monoclinic Mg3FeO4 [C2/m] by spin-polarised G0W0 from HSE06 => energy of the lowest unoccupied d state relative to the CBM (G0W0 on HSE06) 0.24 eV
monoclinic Ge2MoO6 [C2/c] by spin-polarised G0W0 from HSE06 => energy of the lowest unoccupied d state relative to the CBM (G0W0 on HSE06) 0.00 eV
orthorhombic CaV2O5 [Pmmn] by spin-polarised G0W0 from HSE06 => energy of the lowest unoccupied d state relative to the CBM (G0W0 on HSE06) 0.00 eV
ZnCrF5 [C2/c] by spin-polarised G0W0 from HSE06 => energy of the lowest unoccupied d state relative to the CBM (G0W0 on HSE06) 0.00 eV
γ-Cu2V2O7 by spin-polarised G0W0 from HSE06 => energy of the lowest unoccupied d state relative to the CBM (G0W0 on HSE06) 0.00 eV
MnGeO3 ilmenite, start: HSE06 by spin-polarised G0W0 from HSE06 => energy of the lowest unoccupied d state relative to the CBM (G0W0 on HSE06) 2.51 eV
perovskite MnVO3 [Pnma] by spin-polarised G0W0 from HSE06 => energy of the lowest unoccupied d state relative to the CBM (G0W0 on HSE06) 0.00 eV
monoclinic NiTeO4 [P2_1/c] by spin-polarised G0W0 from HSE06 => energy of the lowest unoccupied d state relative to the CBM (G0W0 on HSE06) 2.78 eV